Computed values

[DFT (PBEsol)] wurtzite HgTe (P63mc), +1.5% biaxial strain in the (11-20) plane: energy relative to the unstrained structure = 2.893 meV per atom, average in-plane stress (tensile positive) = 0.888 GPa
[DFT (PBEsol)] ordered Si1.5Ge0.5C (I-4m2), biaxially strained by -1.5% in the (001) plane (remark: doubtful): energy relative to the unstrained structure = 5.209 meV per atom
[DFT (PBE)] NaAlAsI (Fmmm), +1% biaxial strain in the (010) plane: energy relative to the unstrained structure = 0.711 meV per atom, average in-plane stress (tensile positive) = 0.508 GPa
[GFN1-xTB (tight binding)] ordered Ge0.75Si0.25 (R-3m), biaxially strained by +3% in the (0001) plane: energy relative to the unstrained structure = 17.83 meV per atom, average in-plane stress (tensile positive) = 3.786 GPa
[DFT (PBEsol)] monoclinic zinc tungstate, -0.75% uniaxial deformation along [100]: energy relative to the unstrained structure = 0.352 meV per atom, applied uniaxial stress (σ > 0 for tension) = -1.155 GPa
[PET-OMat-S (machine-learned potential)] scandium indium nitride (Sc5InN6) (C2/m), biaxially strained by -0.5% in the (100) plane: energy relative to the unstrained structure = 0.800 meV per atom, average in-plane stress (tensile positive) = -2.158 GPa
[PET-OMat-S (machine-learned potential)] yttrium scandium gallium nitride (YSc4GaN6) (Cm), biaxially strained by +0.5% in the (100) plane: energy relative to the unstrained structure = 0.708 meV per atom, average in-plane stress (tensile positive) = 1.928 GPa
[MACE-MPA-0 (machine-learned potential)] ordered W0.5Mo0.5O3 (Imma), +1% uniaxial deformation along [010]: energy relative to the unstrained structure = 1.872 meV per atom, applied uniaxial stress (σ > 0 for tension) = 4.110 GPa
[GFN1-xTB (tight binding)] indium gallium aluminum phosphide (InGaAlP3) (Imm2), biaxially strained by +1% in the (001) plane: energy relative to the unstrained structure = 1.327 meV per atom, average in-plane stress (tensile positive) = 0.905 GPa
[PET-MAD-S 1.6 (machine-learned potential)] ordered HfGe0.5Si0.5Te (P-4m2), biaxially strained by +1% in the (001) plane (remark: doubtful: it relaxed to a cell whose proportions differ from the given one's by over 8%): energy relative to the unstrained structure = 2.495 meV per atom, average in-plane stress (tensile positive) = 1.694 GPa
[DFT (r2SCAN)] CdHgTe2 (Pmc21), +3.6% uniaxial strain along [100]: energy relative to the unstrained structure = 4.946 meV per atom, applied uniaxial stress (σ > 0 for tension) = 1.250 GPa
[DFT (PBE)] ordered Sn0.2Si0.8C (I-4m2), biaxially strained by +0.75% in the (001) plane: energy relative to the unstrained structure = 1.448 meV per atom, average in-plane stress (tensile positive) = 2.723 GPa